First-principles data

HSE06+D3 gives triclinic C7H6ClNO2 (P-1, #2) (under 3 GPa pressure) (remark: doubtful) an electron effective mass m* of 3.92 mₑ.

r²SCAN predicts that Hf6Al2O (P-3m1) has an E_form of -0.8 eV atom⁻¹.

r²SCAN predicts that hexagonal Ir3Ta3Ge2Si (P-62m, #189) has a cell volume per atom of 15 A^3/atom.

PET-MAD-S 1.6 (machine-learned potential) predicts that HfMoSi3C5 (P3m1) has a bulk elastic modulus of 203 GPa.

SCAN0 predicts that orthorhombic Nb2KCsO6 (Amm2, #38) (cell parameters taken from RbKNb2O6) has a calculated minimum direct band gap of 5.254 eV.

optB88-vdW gives tetragonal GeSb2Se4 (I-4m2, #119) a cell volume per atom of 28 A^3/atom.

GGA-PBEsol gives tetragonal Co4TiGe3 (I4/mmm, #139) ((001)-plane biaxial strain: -1.2%) a net magnetization of 0.3 μB/atom.

DFT-LDA gives RbCuMnTe2 (I-4m2) (remark: doubtful: it includes the strain energy of another functional's geometry) an E_form of -0.2 eV atom⁻¹.

r²SCAN-L gives monoclinic Al5AgNi2Co2 (P2/m, #10) (under 2 GPa pressure) a calculated electronic band gap of 0.0 eV.

optB88-vdW predicts that orthorhombic CsGeI2Br (Pmmm, #47) has a bulk elastic modulus of 20 GPa.

SCAN predicts that cubic Xe (Im-3m, #229) has an electron effective mass m* of 0.46 mₑ.

rVV10 predicts that triclinic C10H8Cl2CuI2N2 (P-1, #2) (+1% [100] uniaxial strain) has a hole eff. mass (directional harmonic avg.) of 1.893 mₑ, a highest spin moment of any atom of 0.529 Bohr magnetons, an E_strained − E_unstrained of 0.063 meV per atom and a uniaxial tensile stress (negative in compression) of 0.119 GPa.